Computed values

We ran AM05 on GaMo4GeC2 (P-6m2) and found that its density of states within about 0.2 eV of the Fermi level is 0.524 states/eV per atom.
We ran r2SCAN+rVV10 on PbSiC2 (Pmm2) (at 1 GPa) and found that its density of states within about 0.2 eV of the Fermi level is 0.304 states/eV per atom.
When V5Ta4 (P-3m1) (cell parameters taken from Ta4Nb5) is calculated with HSE12s, the density of states within about 0.2 eV of the Fermi level is 0.607 states/eV per atom, the spin polarisation near the Fermi level is -55.82 % and the largest spin moment on one atom is 2.369 μB.
We ran r2SCAN on AuCaP (P-6m2) and found that its density of states within about 0.2 eV of the Fermi level is 0.209 states/eV per atom.
We ran mBEEF on SbAl4PAs4 (Imm2) (at 8 GPa) and found that its density of states within about 0.2 eV of the Fermi level is 0.281 states/eV per atom.
When AgSrCl6 (R-3m) is calculated with LDA (remark: doubtful: it relaxed to a cell whose proportions differ from the given one's by over 8%), the density of states within about 0.2 eV of the Fermi level is 0.357 states/eV per atom.
When W2V2CN3 (Cmmm) is calculated with r2SCAN, the density of states within about 0.2 eV of the Fermi level is 0.703 states/eV per atom.
We ran TPSS on KAsNb2O6 (Amm2) (under an applied pressure of 6 GPa) and found that its density of states within about 0.2 eV of the Fermi level is 0.394 states/eV per atom.
When Ti2O (P42/mnm) (on the lattice of Zr2O) is calculated with rMS-RPBEl, the density of states within about 0.2 eV of the Fermi level is 0.915 states/eV per atom.
We ran HISS+SOC on SnNb3Ge5 (C2) and found that its density of states within about 0.2 eV of the Fermi level is 0.330 states/eV per atom.
When Co2Pu (Fd-3m) is calculated with r2SCAN (remark: doubtful: the run may have ended in a false, metastable or unconverged electronic or spin state), the density of states within about 0.2 eV of the Fermi level is 2.061 states/eV per atom and the spin polarisation near the Fermi level is 29.93 %.
When Ca2LiGe3Al4 (P-4m2) is calculated with mBEEF, the density of states within about 0.2 eV of the Fermi level is 0.386 states/eV per atom.
We ran PBEsol on a 2D sheet of PtReSe2Te2 and found that its density of states within about 0.2 eV of the Fermi level is 0.535 states/eV per atom.
We ran LAK on Ni3N2 (R-3c) and found that its density of states within about 0.2 eV of the Fermi level is 0.983 states/eV per atom.
When Nb4Ta5 (Fmmm) (-0.75% [010] uniaxial strain) is calculated with optB88-vdW, the density of states within about 0.2 eV of the Fermi level is 1.429 states/eV per atom.
When La4GeSi3 (Pmm2) (+1.5% biaxial strain in the (001) plane, other dimensions held) is calculated with PBEsol, the density of states within about 0.2 eV of the Fermi level is 0.936 states/eV per atom, the energy relative to the unstrained cell is 5.792 meV/atom and the mean in-plane stress, positive in tension is 2.351 GPa.
When Ga2Ag2Y (I4/mmm) (under an applied pressure of 2.5 GPa) is calculated with r2SCAN, the density of states within about 0.2 eV of the Fermi level is 0.471 states/eV per atom.
When Sc2SbTe (Pmmn) is calculated with LDA, the density of states within about 0.2 eV of the Fermi level is 0.525 states/eV per atom.
We ran r2SCAN+rVV10 on MoAg2Br6 (R-3) (+1% [11-20] uniaxial strain) and found that its density of states within about 0.2 eV of the Fermi level is 0.552 states/eV per atom, its spin polarisation near the Fermi level is 96.38 %, its largest spin moment on one atom is 2.074 μB, its energy relative to the unstrained cell is 0.196 meV/atom and its uniaxial stress, positive in tension is 0.273 GPa.
We ran rev-vdW-DF2 on GeSiC (P-3m1) (-3.6% (0001) biaxial strain, out-of-plane dimension fixed) and found that its density of states within about 0.2 eV of the Fermi level is 0.169 states/eV per atom, its energy relative to the unstrained cell is 43.62 meV/atom and its mean in-plane stress, positive in tension is -13.85 GPa.
When AlNi4Ca4 (C2/m) is calculated with LDA (remark: doubtful), the density of states within about 0.2 eV of the Fermi level is 0.535 states/eV per atom.
We ran HSE06 on MoNb5 (P4/mmm) and found that its density of states within about 0.2 eV of the Fermi level is 0.919 states/eV per atom.
When Hf2CoSi2 (C2/m) (+3% biaxial strain in the (001) plane, other dimensions held) is calculated with LDA, the density of states within about 0.2 eV of the Fermi level is 0.698 states/eV per atom.
When PdRhSrO6 (P312) is calculated with N12, the density of states within about 0.2 eV of the Fermi level is 0.309 states/eV per atom, the spin polarisation near the Fermi level is -8.90 % and the largest spin moment on one atom is 1.080 μB.
When CsCl-type YIn is calculated with r2SCAN, the density of states within about 0.2 eV of the Fermi level is 0.472 states/eV per atom, the mean Fermi velocity is 4.717 10⁵ m/s, the shear modulus (Hill average) is 22.86 GPa, the Young's modulus (Hill average) is 61.05 GPa, the elastic constant C11 is 71.02 GPa and the elastic constant C12 is 57.16 GPa.
When TiHf2Te6 (C2/m) (ε_biax = +1% in the (100) plane) is calculated with HSE06+D3(BJ), the density of states within about 0.2 eV of the Fermi level is 0.143 states/eV per atom.
When ordered W0.5Mo0.5Pt (Cmmm) is calculated with r2SCAN, the density of states within about 0.2 eV of the Fermi level is 0.751 states/eV per atom, the mean Fermi velocity is 4.083 10⁵ m/s, the shear modulus (Hill average) is 153.8 GPa, the Young's modulus (Hill average) is 395.5 GPa, the Poisson's ratio (Hill average) is 0.286 and the longitudinal speed of sound in a polycrystal is 5.304 km/s.
We ran PBEsol on PbPd6Bi (P4/mmm) (remark: doubtful) and found that its density of states within about 0.2 eV of the Fermi level is 0.447 states/eV per atom.
We ran PBEsol on CuPt5P (P4/mmm) (+1.2% [100] uniaxial strain) and found that its density of states within about 0.2 eV of the Fermi level is 0.785 states/eV per atom, its energy relative to the unstrained cell is 0.852 meV/atom and its uniaxial stress, positive in tension is 1.868 GPa.
We ran PBEsol on MnCo (Pnma) and found that its density of states within about 0.2 eV of the Fermi level is 1.084 states/eV per atom, its shear modulus (Hill average) is 177.8 GPa, its Young's modulus (Hill average) is 447.9 GPa, its Poisson's ratio (Hill average) is 0.260, its longitudinal speed of sound in a polycrystal is 7.614 km/s and its transverse speed of sound in a polycrystal is 4.339 km/s.
We ran OFR2 on AgPt (R-3m) (under an applied pressure of 7.5 GPa) and found that its density of states within about 0.2 eV of the Fermi level is 0.652 states/eV per atom and its mean Fermi velocity is 5.510 10⁵ m/s.
When MoV2SeTe5 (Cm) is calculated with r2SCAN+rVV10, the density of states within about 0.2 eV of the Fermi level is 0.363 states/eV per atom, the spin polarisation near the Fermi level is -71.41 % and the largest spin moment on one atom is 1.211 μB.